{"formula": "titanium ruthenium nickel antimonide (Ti2RuNiSb2)", "sg": "I-42d", "case": "(110) slab, 8.5-Å-thick slab", "xc": "PBEsol", "valence band maximum below the vacuum level [eV]": 4.27}
{"formula": "Y4PdGa12", "sg": "Im-3m", "case": "neutral Y vacancy, 34-atom cell, from the pure elements", "xc": "PBEsol", "remark": "doubtful", "energy of formation [eV]": 3.47}
{"formula": "AgO3Sb", "sg": "C2/m", "case": "point defect v(O)^× (site 2 of 2), vs. pure elements, 30 atoms/cell", "xc": "LDA", "remark": "doubtful: it includes the strain energy of another functional's geometry", "energy of formation [eV]": 3.07}
{"formula": "intermetallic PtAu4Ag", "sg": "Cmc2_1", "xc": "v2-sregTM", "density of states within about 0.4 eV of the Fermi energy [states/eV per atom]": 0.350}